With PET-OMat-S (machine-learned potential), we obtain for Zn3CuO [Pm-3m] a longitudinal wave velocity of the polycrystalline aggregate of 3.996 km/s, a shear sound speed (polycrystalline) of 1.251 km/s and a θ_D from elastic constants of 175.4 K.
Calculations on Pt2Ni [Cmcm] with PBEsol yield a longitudinal wave velocity of the polycrystalline aggregate of 4.631 km/s, a shear sound speed (polycrystalline) of 2.298 km/s and a θ_D from elastic constants of 321.4 K.
Calculations on CuCoBr2I2 [P1] with PBEsol yield a longitudinal wave velocity of the polycrystalline aggregate of 1.978 km/s, a shear sound speed (polycrystalline) of 1.176 km/s and a θ_D from elastic constants of 125.0 K.
With r²SCAN, we obtain for Ca2CoAu3 [C2/m] a longitudinal wave velocity of the polycrystalline aggregate of 3.538 km/s, a shear sound speed (polycrystalline) of 1.760 km/s and a θ_D from elastic constants of 216.0 K.
Calculations on Mn3FeCo4 [I4/mmm] with PBEsol (remark: doubtful) yield a longitudinal wave velocity of the polycrystalline aggregate of 6.851 km/s, a shear sound speed (polycrystalline) of 4.136 km/s and a θ_D from elastic constants of 623.1 K.
Calculations on La3Hg3Bi4 [I-43d] with MACE-MPA-0 (machine-learned potential) yield a longitudinal wave velocity of the polycrystalline aggregate of 2.582 km/s, a shear sound speed (polycrystalline) of 1.162 km/s and a θ_D from elastic constants of 124.6 K.
Calculations on NbC [Fm-3m] (fixed HfC cell) with MACE-MPA-0 (machine-learned potential) yield a longitudinal wave velocity of the polycrystalline aggregate of 7.295 km/s, a shear sound speed (polycrystalline) of 4.348 km/s and a θ_D from elastic constants of 616.3 K. As measured, unstrained NbC (Fm-3m) has a Debye temperature of 761 K (calorimetric, per gram-atom of alloy, low-temperature heat capacity).
With PET-MAD-S 1.6 (machine-learned potential), we obtain for cubic BaNbO3 a longitudinal wave velocity of the polycrystalline aggregate of 6.641 km/s, a shear sound speed (polycrystalline) of 3.752 km/s and a θ_D from elastic constants of 517.9 K.
With EAM (force field), we obtain for MgPt2 [Fd-3m] (fixed MgNi2 cell) a longitudinal wave velocity of the polycrystalline aggregate of 4.662 km/s, a shear sound speed (polycrystalline) of 1.998 km/s and a θ_D from elastic constants of 274.1 K.
Calculations on NiTe2 [Pa-3] (fixed PdTe2 cell) with PET-MAD-S 1.6 (machine-learned potential) yield a longitudinal wave velocity of the polycrystalline aggregate of 2.736 km/s, a shear sound speed (polycrystalline) of 1.388 km/s and a θ_D from elastic constants of 157.8 K.
With r²SCAN, we obtain for Mn2Co3PtNi2 [Pmm2] a longitudinal wave velocity of the polycrystalline aggregate of 5.132 km/s, a shear sound speed (polycrystalline) of 2.507 km/s and a θ_D from elastic constants of 364.7 K.
With LDA, we obtain for Cr2Ir2Co2GaSi [P-4m2] a longitudinal wave velocity of the polycrystalline aggregate of 5.431 km/s, a shear sound speed (polycrystalline) of 2.396 km/s and a θ_D from elastic constants of 351.2 K.